Crystal; Space group; Case; Method; Remark; Interatomic distance between Nb and the closest of the carbon atoms neighboring it or its unrelaxed position [angstrom]; Nb–C stretching force constant for the nearest C among the neighbors of Nb and of its initial site [eV/Å²]; Nb–Si distance for the 2 nearest Si atoms among the neighbors of Nb and of its initial site [angstrom]; Nb–Si bond-stretching force constant k (2 closest Si among the neighbours of Nb and of its original site) [eV/Å²]; Niobium–silicon separation (3rd closest Si atom neighbouring Nb or its initial position) [angstrom]; Radial force constant for the 3rd shortest Nb–Si contact (counting Si atoms neighbouring Nb or its unrelaxed site) [eV/Å²]
4H-SiC; P63mc; Nb on C's site, 4H polytype, quasi-cubic (k) C site, charge +2, 1 unpaired electron, Nb relaxed off the site; DFT-HSE06; from a small supercell, whose images affect the defect strongly; 2.29; 9.0; 2.33; 16.0; 2.34; 11.7